Simulation summary

ωB97X-V run on an intermediate of the gas-phase ligand exchange WCl5 + AlH3 → WHCl4 + AlH2Cl, doublet, with both the old and the new bonds, off the path finished: W-Al distance (additional bond between the two reactants) = 3.02 Å, W-Al Mayer bond order (additional bond between the two reactants) = 0.20, total Hirshfeld charge on the first reactant's atoms = 0.04 e, net spin population on the first reactant's atoms = 0.98